DFT results

At the r2SCAN+SOC level, monoclinic Na₂Hg(SO₄)₂ (space group C2/c) shows a SOC-induced valence-band spin splitting of 0.00 meV, a spin-splitting parameter α of the valence band of 0.00 eV Å, a conduction-band spin splitting of 0.00 meV and a spin-splitting coefficient α for conduction electrons of 0.00 eV Å.

According to r2SCAN, rhombohedral Ag₃TiF₇ (space group R3m) has a volume of 13 A^3/atom.

At the r2SCAN+rVV10 level, monoclinic Na₃PaI₂Cl₆ (space group C2/m) shows a calculated direct gap Eg^dir of 1.10 eV and a calculated band gap with SOC of 0.74 eV.

At the r2SCAN level, tetragonal Ba₅Au₂O₈ (space group I4/mmm) shows an energy spacing of the two uppermost valence bands of 0.00 eV.

At the r2SCAN+rVV10 level, hexagonal GaBi₂ (space group P6/mmm) shows a wavelength of the dip in R(λ) of 500 nm and a reflectivity at the bottom of the spectral dip of 61 %.

According to r2SCAN, CaLa2Cu (space group P4mm) has a volume of 31 A^3/atom.

According to r2SCAN+rVV10, C16H15N3O5 (space group P-1) has a formation enthalpy of -0.2 eV atom⁻¹.

At the r2SCAN+rVV10 level, monoclinic Ba₂YPuS₆ (space group P2₁/c) shows an electron occupation of the 3p subshell per sulfur atom of 4.8 and a mean energy of the filled sulfur 3p states measured from the valence band edge of -1.44 eV.

According to r2SCAN, ScGaAl (space group Immm) has an unscreened Drude plasma energy of 4.40 eV, a minimum unscreened ħω_p over polarizations of 3.74 eV, a lowest volume plasmon energy Ep of 15.01 eV, a solar-weighted absorptance of an optically thick sample of 43 %, a visible transmittance T_vis at a film thickness of 10 nm of 24 % and a hyperbolic bandwidth of 0.00 eV.

According to r2SCAN, Sb-121 Moessbauer spectrometry of orthorhombic Nb₁₂InSb₃ (space group Pmmm) has a mean IS (vs. InSb) of 3.24 mm/s.

At the r2SCAN level, ScCo2P2 (space group P4/nmm) shows an unscreened Drude plasma energy of 4.24 eV, a minimum unscreened ħω_p over polarizations of 3.16 eV, a lowest volume plasmon energy Ep of 20.68 eV, a solar-weighted absorptance of an optically thick sample of 48 %, a visible transmittance T_vis at a film thickness of 10 nm of 25 % and a hyperbolic bandwidth of 0.00 eV.

At the r2SCAN level, monoclinic Cu₃Ga₂ (space group C2/m) shows an unscreened Drude plasma energy of 8.31 eV, a minimum unscreened ħω_p over polarizations of 7.84 eV, a lowest volume plasmon energy Ep of 15.57 eV, a localized surface plasmon resonance quality factor −ε1/ε2 at 633 nm of 0.95, a solar-weighted absorptance of an optically thick sample of 23 % and a visible transmittance T_vis at a film thickness of 10 nm of 22 %.

According to r2SCAN, triclinic Ca₁₃Ir₂ (space group P1̄) has a volume of 38 A^3/atom.

At the HSE06 level, trigonal Al₂WO₆ (space group P3̄1m) shows a calculated direct gap Eg^dir of 4.27 eV, a calculated band gap with SOC of 3.73 eV and a calculated lowest direct energy gap with spin–orbit effects of 4.22 eV.

According to r2SCAN+rVV10, trigonal RbCaErBr₆ (space group P3̄1c) has an energy spacing of the two uppermost valence bands of 0.00 eV.

According to r2SCAN, orthorhombic Ru₆Al₅Si (space group Cmmm) has a formation enthalpy of -0.7 eV atom⁻¹.

According to r2SCAN, tetragonal Ba₂Ca₂OSe₂F₂ (space group I4/mmm) has an electron occupation of the 5p subshell per barium atom of 6.0, a mean energy of the filled barium 5p states measured from the valence band edge of -11.72 eV, an electron occupation of the 2p subshell per oxygen atom of 5.4, a mean energy of the filled oxygen 2p states measured from the valence band edge of -1.52 eV, an electron occupation of the 4p subshell per selenium atom of 5.4 and a mean energy of the filled selenium 4p states measured from the valence band edge of -0.93 eV.

At the r2SCAN level, orthorhombic Ta₂Co₃Rh₃ (space group Pmmm) shows a C44 of 182 GPa, a C55 of 160 GPa and a C66 of 153 GPa.

According to HSE06, monoclinic C₁₇H₁₂O₅ (space group P2₁) has a calculated direct gap Eg^dir of 3.24 eV and a calculated band gap with SOC of 3.24 eV.

At the r2SCAN+rVV10 shifted to the HSE06 gap level, rhombohedral TlTbIn₂Cl₆ (space group R3) shows a n(0) of 2.02, an optical dielectric constant of 4.07, an index of refraction at 589 nm of 2.10, a double refraction at long wavelengths of 0.026, a birefringence (λ = 589 nm) of 0.049 and an Abbe number Vd of 16.

According to r2SCAN, rhombohedral VMnFe₄Si₂ (space group R3̄m) has a mean ε2 over 800–2500 nm (interband only, no Drude term) of 19.

At the r2SCAN level, VW2Ir3 (space group Pmmm) shows a C44 of 201 GPa, a C55 of 87.5 GPa and a C66 of 221 GPa.

At the r2SCAN+SOC level, monoclinic C₁₄H₂₀N₂S₂ (space group P2₁/c) shows a SOC-induced valence-band spin splitting of 0.00 meV, a spin-splitting parameter α of the valence band of 0.00 eV Å, a conduction-band spin splitting of 0.00 meV and a spin-splitting coefficient α for conduction electrons of 0.00 eV Å.

At the r2SCAN level, orthorhombic V₃AlN (space group Cmcm) shows an electric field gradient Vzz at Al of 2.30 ×10²¹ V/m², a ηQ(Al) of 0.37, an Al quadrupolar coupling constant CQ (absolute value) of 8.16 MHz, a max. NQR freq. (Al) of 2.38 MHz, an electric field gradient Vzz at N of 0.41 ×10²¹ V/m² and a ηQ(N) of 0.85.